[r²SCAN+rVV10] F2O3Sn4 (R3): calculated density = 5.87 g/cc, E_hull (compound itself excluded from the hull) = 143 meV/atom, cohesive energy = 4.34 eV/atom
[r²SCAN] ISiY (P-3m1): calculated density = 4.73 g/cc, E_hull (compound itself excluded from the hull) = -1 meV/atom, cohesive energy = 4.50 eV/atom, D(E_F) = 0.25 per eV per atom
[r²SCAN+rVV10] Hf2OS3 (P2_1/m): calculated density = 6.51 g/cc, E_hull (compound itself excluded from the hull) = 58 meV/atom, cohesive energy = 6.51 eV/atom
[r²SCAN+rVV10] Be2CoNi (Fm-3m): calculated density = 6.64 g/cc, E_hull (compound itself excluded from the hull) = -2 meV/atom, cohesive energy = 4.77 eV/atom, D(E_F) = 0.33 per eV per atom
[r²SCAN] Cu3GeTe2 (P6_3/mmc): calculated density = 7.00 g/cc, cohesive energy = 3.31 eV/atom, D(E_F) = 0.377 per eV per atom
[r²SCAN+rVV10] GeSi9Ta2W3 (I4mm): calculated density = 9.86 g/cc, E_hull (compound itself excluded from the hull) = 45 meV/atom, cohesive energy = 6.28 eV/atom, D(E_F) = 0.16 per eV per atom
[r²SCAN+U] Ir2MoO6 (P4_2/mnm): calculated density = 9.74 g/cc, E_hull (compound itself excluded from the hull) = 13 meV/atom, D(E_F) = 0.15 per eV per atom
[r²SCAN] Hf2Mg3N4 (R-3m): calculated density = 7.20 g/cc, E_hull (compound itself excluded from the hull) = 67 meV/atom, cohesive energy = 5.54 eV/atom, D(E_F) = 0.11 per eV per atom
[r²SCAN+U] Cu2LaO4 (Ima2): calculated density = 5.92 g/cc
[r²SCAN] InSbTa6 (Pm-3): calculated density = 14.85 g/cc, E_hull (compound itself excluded from the hull) = 66 meV/atom, cohesive energy = 6.64 eV/atom, D(E_F) = 1.24 per eV per atom
[r²SCAN] LaSb3Se2Te7 (R3m): calculated density = 5.85 g/cc, E_hull (compound itself excluded from the hull) = 61 meV/atom, cohesive energy = 2.98 eV/atom
[rev-vdW-DF2] Cl2I4Sn3 (Pnma): calculated density = 5.00 g/cc, E_hull (compound itself excluded from the hull) = 24 meV/atom